Formula & Space group & Functional & Result \\
\hline
Ba2In5P5 & Pnma & r²SCAN+SOC & valence spin splitting 0.00 meV; valence spin splitting coefficient α 0.00 eV Å; conduction spin splitting 0.00 meV; conduction spin splitting coefficient α 0.00 eV Å \\
YSeCl & Pmmn & r²SCAN+SOC & valence spin splitting 0.00 meV; valence spin splitting coefficient α 0.00 eV Å; conduction spin splitting 0.00 meV; conduction spin splitting coefficient α 0.00 eV Å \\
Ga$_{2}$Sr$_{3}$O$_{5}$Cl$_{2}$ & P2$_{1}$2$_{1}$2$_{1}$ & r²SCAN+SOC & valence spin splitting 0.00 meV; conduction spin splitting 0.00 meV \\
C$_{5}$H$_{4}$O$_{2}$ & Pna2$_{1}$ & r²SCAN+SOC & valence spin splitting 0.00 meV; conduction spin splitting 0.00 meV \\
Ge4Te3Se & R3m & r²SCAN+SOC & valence spin splitting 150 meV; conduction spin splitting 44 meV; conduction spin splitting coefficient α 0.61 eV Å \\
RbBiZn2Br8 & R-3 & r²SCAN+SOC & valence spin splitting 0.00 meV; valence spin splitting coefficient α 0.00 eV Å; conduction spin splitting 0.00 meV; conduction spin splitting coefficient α 0.00 eV Å \\
Rh$_{3}$NaRb$_{2}$F$_{12}$ & R$\bar{3}$m & r²SCAN+SOC & valence spin splitting 0.00 meV; valence spin splitting coefficient α 0.00 eV Å; conduction spin splitting 0.00 meV; conduction spin splitting coefficient α 0.00 eV Å \\
NbTiBiO$_{6}$ & P1 & r²SCAN+SOC & valence spin splitting 9 meV; conduction spin splitting 4 meV; conduction spin splitting coefficient α 0.12 eV Å \\
Na$_{4}$CP$_{2}$O$_{7}$·2H$_{2}$O & P$\bar{4}$ & r²SCAN+SOC & valence spin splitting 0.00 meV; conduction spin splitting 0.00 meV \\
CsB$_{3}$O$_{5}$ & P2$_{1}$2$_{1}$2$_{1}$ & r²SCAN+SOC & valence spin splitting 8 meV; conduction spin splitting 0.00 meV \\
SnPb$_{4}$S$_{5}$ & I4/mmm & r²SCAN+SOC & valence spin splitting 0.00 meV; valence spin splitting coefficient α 0.00 eV Å; conduction spin splitting 0.00 meV; conduction spin splitting coefficient α 0.00 eV Å \\
MgCd2Br6 & C2/m & r²SCAN+SOC & valence spin splitting 0.00 meV; valence spin splitting coefficient α 0.00 eV Å; conduction spin splitting 0.00 meV; conduction spin splitting coefficient α 0.00 eV Å \\